Calculated properties

Formula, Symmetry, Case, Functional, Remark, Surface energy per unit area [J/m2]
Hf3Fe2Si3, Cmcm, (010) surface, r2SCAN, -, 1.89
tetragonal Ta5Si3, -, (321)-oriented surface, r2SCAN, -, 2.66
ScMgIn, P63/mmc, (0001) surface, r2SCAN, -, 1.09
Er2Zr3Sn4, No. 193, (21-32)-oriented surface, r2SCAN, -, 1.25
BaScF5, C2/c, (131) surface, r2SCAN, -, 0.42
HoRuSi2, No. 11, (10-1)-oriented surface, r2SCAN, -, 1.78
Er3Rh2In3, No. 189, (11-21)-oriented surface, r2SCAN, -, 1.12
As3Se2, No. 166, (01-12)-oriented surface, rev-vdW-DF2, -, 0.18
K2Nb3Br9, C2/m, (130) surface, r²SCAN+rVV10, perhaps lowered by a distortion, 0.24
Mg15WSi16O48, No. 8, (111)-oriented surface, r2SCAN, may be polar, 0.96
ZrWMo, No. 74, (100)-oriented surface, r2SCAN, -, 2.94
L12 Pd3Sn, No. 221, (221)-oriented surface, PBEsol, -, 1.59
Hg2GeTe4, No. 121, (101)-oriented surface, r²SCAN+rVV10, -, 0.28
Mg3HgSe4, P-43m, (211) surface, r²SCAN+rVV10, perhaps lowered by a distortion, 0.69
Zr2TiC2, No. 12, (010)-oriented surface, r2SCAN, -, 1.70
Cu2ZnGeSeS3, No. 8, (010)-oriented surface, r²SCAN+rVV10, -, 0.71